DFT results

DFT-r2SCAN run on Σ79 (10 7 3)[-111] symmetric tilt grain boundary in fcc Cu (remark: not checked against measurements) finished: W_sep (work of separation) = 2.76 J m-2
scalar-relativistic r²SCAN run on Ge–As pair (neutral atoms, isolated), lowest electronic state identified finished: HOMO energy at 2 Å = -6.17 eV